CHGNet 0.3.0 (machine-learned potential) run on Pb2SnSeTe2 [Imm2], +1.6% biaxial strain in the (010) plane finished: energy relative to the unstrained structure = 1.089 meV per atom, average in-plane stress (σxx + σyy)/2 (tensile > 0) = 0.341 GPa
PBEsol run on NbCo [P-6m2] finished: mass density = 9.092 g cm⁻³, nearest-neighbor distance averaged over all atoms = 2.640 Å, a = 2.757 Å, c lattice constant = 4.213 Å, average of the 6 shortest interatomic distances from the Nb site = 2.640 Å
PBE run on ZnTiCO [R3m], +1% biaxial strain in the (10-10) plane finished: volume = 13 A^3/atom
PBEsol run on Mg2STe [P3m1], +2% biaxial strain in the (11-20) plane finished: energy relative to the unstrained structure = 4.104 meV per atom, average in-plane stress (σxx + σyy)/2 (tensile > 0) = 1.308 GPa